amorphous InGaZnO4 of low density (4.75 g/cm³), In atom (bonded to 5 O; 2.29 Å from the defect) at an O vacancy (charge +2; the missing O was bonded to 1 In, 1 Ga and 1 Zn; nearest metals Zn at 1.7 Å, In at 2.3 Å, Ga at 2.3 Å, Ga at 3.3 Å and Zn at 3.5 Å) / r2SCAN meta-GGA (remark: such values missed their lab check, which had only other elements; a learned potential made the glass) / C_Q (e²qQ/h) of ¹¹⁵In 295 MHz / electric field gradient asymmetry parameter 0.39
normal-density amorphous SiO2 generated by bond switching, one Ar atom, energetically preferred site in one glass model, centered 3.25 Å from the nearest atom of the unperturbed network, closest approach Ar–O at 3.27 Å / r2SCAN+rVV10 (remark: not checked against measurements; the glass is a bond-switching model) / E_sol (vs. free gas, < 0 if bound) -0.27 eV / solution-energy zero-point correction ΔE_ZPE 0.01 eV
monoclinic HfO2 (space group P21/c, monoclinic), interstitial nitrogen atom, spin magnetic moments of 0 and 1 μB in charge states +1 and 0, respectively, metastable in charge state 0 / HSE06 hybrid DFT (remark: depends on the cell's size; such values missed their lab check) / E(q = +1, Req of q = 0) − E(q = +1, Req of q = +1) 0.95 eV / Huang–Rhys S of the final charge state +1 after a vertical transition at the geometry of charge state 0 23 / effective vibrational energy ħΩ of the charge +1 state along the +1/0 configuration coordinate 35 meV / effective vibrational energy ħΩ of the charge 0 state along the +1/0 configuration coordinate 29 meV
(2×2)-O_hcp/Ru(0001) at θ_O = 0.25, C atom (bonded to O and 3 C) of intact adsorbed tBuOH, areal coverage of 0.99 per square nanometer / PBEsol ΔSCF on r2SCAN+rVV10 geometries (remark: not checked against measurements; the hole is probably overscreened in this small cell) / core-level C 1s binding-energy shift (relative to C bonded to O and 3 C in gaseous tBuOH, after adding the adsorbate-free surface's work function) -0.39 eV